Computed values

formula & symmetry & theory & incompressibility [GPa] \\
\hline
NaTh₂(AsO₄)₃ & Cc & r²SCAN & 70 \\
NaLi3Mo6Se8 & R-3 & r²SCAN & 58 \\
Ta2NbC3 & Cmcm & r²SCAN & 329 \\
Ba₁₆TiOsW₆O₄₀ & Cm & r²SCAN & 77 \\